First-principles data

## amorphous In-Ga-Zn oxide (In:Ga:Zn = 1:2:1), In atom (bonded to 5 O; 2.00 Å from the defect) at an O vacancy (charge +2; the missing O was bonded to 1 In and 3 Ga; nearest metals In at 2.0 Å, Ga at 2.3 Å, Ga at 2.3 Å, Ga at 2.6 Å and Ga at 3.4 Å)
HSE06 on r²SCAN geometries results
remark: such values missed their lab check, which had only other elements; a learned potential made the glass; includes a lasting rearrangement of the glass
quadrupole coupling C_Q of ¹¹⁵In: 197 MHz

## adsorbed CHCCH on Rh(100)
optB88-vdW//rev-vdW-DF2 results
remark: the same calculation in rev-vdW-DF2 missed its lab check
formation energy (against CH4(g) and H2(g)): 2.92 eV

## rhombohedral LaAlO3 (space group R-3c, No. 167), interstitial helium, lowest-energy structure on the migration pathway
r²SCAN results
remark: rough, as the host's stress is far from linear; depends on the cell's size; not checked against measurements
lowest principal value of the elastic dipole (positive if it expands the crystal) (charge 0): 2.2 eV
middle principal value of the elastic dipole (positive if it expands the crystal) (charge 0): 8.4 eV
highest principal value of the elastic dipole (positive if it expands the crystal) (charge 0): 11.8 eV

## MoSi2 (space group I4/mmm), cleavage through a sheet of Ti on Mo sites in the (001) plane, C11b structure, 2.44 Ti per nm² or 1 per 4 primitive cells of the plane, neutral cell, cut between atomic planes 1.33 Å apart, with Si outermost on both sides
r²SCAN results
remark: not checked against measurements
change in the relaxed work of separation per Ti atom (its segregation energy from the crystal to the new surface, negative if it embrittles): -0.89 eV
relative change in the relaxed work of separation (from the pure crystal's): -7.0 %
relaxed work of separation (both faces together): 4.58 J/m²

## acid-hydrolytic rupture of the Si–N linkage of Si(OH)3-NHSiH3 (a molecular model of silicon nitride) by H3O⁺ in aqueous media, microsolvated with 1 extra H2O, 1 mol·L⁻¹ etchant, associative (via adduct)
PBE0-D3(BJ)/SMD//B3LYP-D4 results
remark: this method missed its lab check; the change with temperature is unreliable; with so few waters the barrier may be far off; ωB97M-V's Si-N barriers are far below those from measured etch rates
log10 of the Eyring rate per bond in s⁻¹ (80 °C, 1 mol/L of etchant): 8.0
log10 of the Eyring rate per bond in s⁻¹ (160 °C, 1 mol/L of etchant): 7.6

## (101) face of low cristobalite (SiO2) bearing 4.9 F atoms per nm², etch step (*O)SiF3 + CF3(g) → *O• + SiF3(CF3)(g) (CF3• breaking the last Si-O back bond, from the Si side; once the site has reacted with 2 HF), 1.63 nm² slab model
r²SCAN+rVV10 results
highest occupied level of the slab (before the step, relative to vacuum): -9.17 eV
lowest unoccupied level of the slab (before the step, relative to vacuum): -2.26 eV
change in the cell's outward dipole (at the transition state, from the surface before the step): -0.41 e Å

## aluminum nitride AlN, boron replacing aluminum adjacent to zirconium replacing aluminum, charge +1, C1 symmetry, local vibrational mode: the 3rd highest of 3 found about its light atoms, mostly of atoms other than the defect's B, in a phonon gap
RPBE at r²SCAN's lattice results
remark: its lab check passed, but had no case like this; the structure may be metastable in r2SCAN; the defect has a further local mode, which wasn't calculated
harmonic wavenumber: 589 cm-1

## N2 adsorbed on Ru(0001) precovered with 0.6 cymene per nm², 1.59 nm² cell, cymene: p-cymene
RPBE//rev-vdW-DF2 results
remark: the same calculation in rev-vdW-DF2 missed its lab check on clean surfaces; the clean surface's cell may differ in width
change in adsorption energy from the clean surface (positive if weaker): 0.05 eV

## 3-layer stack of α-In2Se3-type In2S3 (fourfold side up) in AcBbA BaCcB CbAaC stacking, registry given bottom first, anions in caps
rev-vdW-DF2 results
remark: not checked against measurements; rough, as the gap is nearly or fully closed
mean electrostatic potential at layer 2's atoms minus layer 1's (from the bottom): 712.1 mV
mean electrostatic potential at layer 3's atoms minus layer 2's (from the bottom): 742.1 mV

## Mg adatom on Cu(100), no reaction with the surface
r²SCAN+rVV10 results
remark: this method missed its lab check
binding energy against the free atom (positive if bound): 2.04 eV

## cubic niobium nitride NbN (space group Fm-3m, No. 225), biaxial tension, ε_xx = ε_yy, σ_zz = 0, z ⊥ (110)
r²SCAN results
remark: in r2SCAN the structure is unstable, or nearly so, even before it's strained
strain normal to the plane (at 0.8% biaxial strain): -0.8 %
strain normal to the plane (at 2% biaxial strain): -1.8 %
strain normal to the plane (at 4% biaxial strain): -3.4 %
strain normal to the plane (at 6% biaxial strain): -5.2 %
strain normal to the plane (at 7% biaxial strain): -6.1 %
strain normal to the plane (at 7.5% biaxial strain): -6.7 %

## gaseous SnMe3(CH2Ph), name: (benzyl)trimethyltin
binary-encounter-Bethe (BEB) theory on G0W0 levels//ωB97X-D3(BJ) results
remark: not checked against measurements
electron-impact ionization rate coefficient (Maxwellian electrons, kT = 2 eV): 1.2e-15 m³/s
electron-impact ionization rate coefficient (Maxwellian electrons, kT = 3 eV): 8.1e-15 m³/s
electron-impact ionization rate coefficient (Maxwellian electrons, kT = 5 eV): 4.8e-14 m³/s
electron-impact ionization rate coefficient (Maxwellian electrons, kT = 10 eV): 2.4e-13 m³/s

## gallium phosphide GaP, palladium replacing gallium, net magnetization 2 μB (q = -1), 1 μB (q = -2)
r²SCAN results
remark: the spin is unsure; such values missed their lab check
relaxation energy (charge -1, from the geometry of charge -2): 0.16 eV
Huang Rhys factor (charge -1, from the geometry of charge -2): 9.4
effective phonon energy (charge -1, along the -1/-2 configuration coordinate): 16 meV
relaxation energy (charge -2, from the geometry of charge -1): 0.15 eV
Huang Rhys factor (charge -2, from the geometry of charge -1): 9.0
effective phonon energy (charge -2, along the -1/-2 configuration coordinate): 15 meV

## cubic BAs (space group F-43m), Ni on B's site, in its lowest form at each charge
r²SCAN results
remark: not checked against measurements
relaxation volume (charge -1, Fermi level at the valence band top): 10.2 Å³
relaxation volume (charge -1, Fermi level at the conduction band bottom): 11.3 Å³
slope of the formation energy with tensile biaxial strain in the (001) plane (charge -1, Fermi level at the valence band top, minimum over orientations): -177 meV/%
slope of the formation energy with tensile biaxial strain in the (001) plane (charge -1, Fermi level at the valence band top, maximum over orientations): -118 meV/%
slope of the formation energy with tensile strain under uniaxial stress along [110] (charge -1, Fermi level at the valence band top, minimum over orientations): -134 meV/%
slope of the formation energy with tensile strain under uniaxial stress along [110] (charge -1, Fermi level at the valence band top, maximum over orientations): -40 meV/%

## third transition state in the aqueous cleavage of the Si-Si bond of SiH(OH)2-SiH3 (a cluster model of silicon) by F⁻ with NH4⁺, 3 further explicit waters, etchant at 1 mol/L, its parts already together, associative path; at this point: H transfer
B3LYP-D4/C-PCM results
Si-Si distance (bond to the leaving group): 4.152 Å
magnitude of the imaginary frequency: 664 cm-1

## 2 H at a regular C–C bond near the interface of SiO2 on polar-faced 4H-SiC [model 4], 1.1 Å deep in 4H-SiC, interface 1, Si-face (0001) 4H-SiC/SiO2
TASK results
remark: one site in one model; a metastable level in HSE06; the passivant doesn't stay bonded at the defect; its depth differs with its charge; the same calculation in HSE06 missed its lab check
transition level above valence band of 4H-SiC (+2/+1): 0.49 eV

## antimony-doped rutile GeO2 (P42/mnm), 4.17% Ge-site substitution, 1.5×10²¹ cm⁻³, neutral dopants on a regular lattice, r2SCAN cell of the dopant-free crystal, SOC off
TASK on r²SCAN geometries results
remark: the same calculation in HSE06 missed its lab check
rise of the absorption edge (undoped host with as many electrons in rigid bands): 1.458 eV
optical effective mass (undoped host with as many electrons in rigid bands): 0.500 m_e
unscreened plasma energy (undoped host with as many electrons in rigid bands): 2.03 eV

## rutile TiO2 (space group P42/mnm), Y on Ti's site, charge 0, spin 1/2, about C1 symmetry, nucleus: O with 3 Ti at 1.94 to 2.00 Å, 2.76 Å from the atom with the most spin
DD-PBE0 on HSE06 geometries results
remark: the sign means little, as η is near 1
quadrupole coupling eQVzz/h of ¹⁷O: 1.47 MHz

## 4H-SiC (space group P63mc), Si on C's site next to interstitial H, on the hexagonal site of C, net spin 0 μB at charge +1 and 1 μB at charge 0, in a metastable form at charge +1
HISS results
remark: one charge is never the lowest (negative U); this method missed its lab check
transition level above valence band (+1/0): 2.33 eV
transition level below conduction band (+1/0): 1.35 eV

## hafnium zirconium oxide HfZrO4 (space group Pc, No. 7), scandium replacing hafnium adjacent to interstitial hydrogen, M_tot = 1 μ_B at q = +1, M_tot = 0 μ_B at q = 0, metastable state at q = +1
r²SCAN + one-dimensional multiphonon theory with HSE06 coupling results
remark: one charge would lose its carrier to a band; the host also self-traps holes; from an extrapolated curve; such values missed their lab check badly, and real capture can be far faster
direct multiphonon capture cross-section at 300 K (hole capture at charge 0): 3.1e-19 cm²

## aqueous conversion of [Zr(C4H2O4)(OH)2(H2O)2] (distorted octahedral, singlet, ligand bound by 2 carboxyl O) to [Zr(C4H2O4)(OH)2(H2O)5] (square antiprismatic, singlet, ligand bound by 1 carboxyl O), balanced by liquid water; ligand, in any protonation state: maleate
r²SCAN-D4/SMD//B3LYP-D4 with no outer waters results
remark: not checked against measurements
standard Gibbs energy change at 25 °C: 33.1 kJ/mol

## clean GaAs(001)-β2(2×4), reaction CBr4(g) → CBr3* + Br* (dissociative adsorption) at the two atoms of one dimer (bare As and bare As), for a top dimer in a 2.55 nm² periodic cell
r²SCAN+rVV10 results
zero-point correction to the reaction energy (from the separated reactants to the product): 0.00 eV

## bare β-Si3N4 (0001) surface, B atom (bonded to 4 H and B; 2.9 Å above the adsorbate-free surface's top heavy atom) of intact adsorbed B2H6, surface concentration Γ = 0.67 nm⁻²
HSE06 ΔSCF on r²SCAN+rVV10 geometries results
remark: its lab check passed, but had no case like this; the surface is metastable, as it has a lower form; at best metastable, as a reacted form is lower
core-level B 1s binding energy (from the vacuum level of the adsorbate-free surface, calibrated to one measured line): 195.99 eV

## zinc-blende InAs (space group F-43m), Mo on In's site, charge +1, 2 unpaired electrons
r²SCAN + T-matrix results
remark: not checked against measurements; the defect's scattering is probably a little low; a charged defect's resonance can depend on the cell's size; leaves out scattering by the defect's spin or reorientation; the host's gap nearly or wholly closes in this functional
lowest resonant phonon-scattering frequency (sharp or broad, from the scattering phase shifts): 2.3 THz

## zinc-blende SiGe, cobalt replacing silicon, an ordered alloy, charge -2, spin 3/2, about Td symmetry, nucleus: Ge with 1 Co at 2.36 Å and 3 Si at 2.39 Å, 2.36 Å from the atom with the most spin, mean of 4 alike
r²SCAN on HSE06 geometries results
net spin on the atom (in its Voronoi cell): 0.061 electrons

## second intermediate in the aqueous oxidation of the Si-Si bond of SiH3-SiH3 (a cluster model of silicon) by HO2⁻, no further explicit waters, etchant at 1 mol/L, multistep oxidation; at this point: adduct
B3LYP-D4/C-PCM results
Si-Si distance (bond to the leaving group): 2.371 Å
Si-O distance (new bond): 1.879 Å
angle between the new bond and the bond to the leaving group: 86 degrees

## gaseous La(iPr-fmd), name: (N,N'-diisopropylformamidinato)lanthanum
G0W0@ωB97X-D3(BJ)//ωB97X-D3(BJ) results
remark: not checked against measurements; a ground state's spin is unsure
binding energy of occupied level 1 (counted from the highest, with levels of like energy grouped): 4.7 eV
binding energy of occupied level 2 (counted from the highest, with levels of like energy grouped): 8.2 eV
binding energy of occupied level 3 (counted from the highest, with levels of like energy grouped): 10.2 eV
binding energy of occupied level 4 (counted from the highest, with levels of like energy grouped): 11.1 eV
binding energy of occupied level 5 (counted from the highest, with levels of like energy grouped): 11.8 eV
binding energy of occupied level 6 (counted from the highest, with levels of like energy grouped): 12.3 eV

## the aqueous cleavage of the Si-N bond of Si(OSiH3)(NH2)2-NHSiH3 (a cluster model of silicon oxynitride) by HF2⁻ with NH4⁺, 3 further explicit waters, etchant at 1 mol/L, its parts already together, associative path
ωB97M-V/SMD//B3LYP-D4 results
remark: this method missed its lab check; the change with temperature is unreliable; probably overstates the barrier, as another protonated group would leave first; another path, with a much lower barrier, may be taken instead; ωB97M-V's Si-N barriers are far below those from measured etch rates
Gibbs energy barrier at 80 °C (largest rise from the reactants or any minimum reached first): 52.8 kJ/mol
log10 of the Eyring rate per bond in s⁻¹ (80 °C, 1 mol/L of preassociated etchant): 5.1

## Si, substitutional sulfur impurity adjacent to a substitutional tin impurity, charge +1, spin 1/2, about C3v symmetry, nucleus: Si with 4 Si at 2.35 to 2.36 Å, 3.86 Å from the atom with the most spin, mean of 3 alike
DD-PBE0 on HSE06 geometries results
remark: probably depends on the cell's size; the isotropic part lacks core polarization
isotropic ²⁹Si hyperfine coupling a: -6.34 MHz
axial ²⁹Si hyperfine coupling b (A∥ = a + 2b): -0.52 MHz

## tetragonal ZrSiO4 (space group I41/amd, No. 141), fluorine replacing oxygen adjacent to a vacancy on the oxygen sublattice, charge -2, spin 1/2, about Cs symmetry, nucleus: Zr with 6 O at 2.11 to 2.33 Å and 1 F at 2.26 Å, 3.38 Å from the atom with the most spin
DD-PBE0 on HSE06 geometries results
remark: hardly checked against measurements for such a metal; the orbital term is left out, and may be large; the isotropic part lacks core polarization
axial ⁹¹Zr hyperfine coupling b (A∥ = a + 2b): 0.83 MHz

## α-Al2O3, magnesium replacing aluminum adjacent to interstitial copper, charge -1, spin 1/2, about C3 symmetry, nucleus: Mg with 6 O at 1.91 to 2.20 Å, part of the defect, 2.48 Å from the atom with the most spin
DD-PBE0 on HSE06 geometries results
remark: this charge is never the stable one; the isotropic part lacks core polarization
isotropic ²⁵Mg hyperfine coupling a: -0.30 MHz
axial ²⁵Mg hyperfine coupling b (A∥ = a + 2b): -0.08 MHz

## amorphous oxide of In and Zn in the atomic ratio 1:5, O atom (bonded to 2 In and 3 Zn; 2.66 Å from the defect) at an O vacancy holding two H (charge +2; as one H on metal and a hydroxyl; the missing O was bonded to 2 In and 2 Zn; nearest metals Zn at 1.8 Å, In at 2.4 Å, In at 2.4 Å, Zn at 2.8 Å and Zn at 3.6 Å)
r²SCAN results
remark: not checked against measurements; a learned potential made the glass; without the cell's charged background, about 0.2 eV higher per unit of positive charge; with the core hole its sign may differ
initial-state O 1s binding-energy shift (relative to its element's mean in the defect-free film): 0.48 eV
initial-state O 1s binding-energy shift (relative to the same atom without the defect): 0.17 eV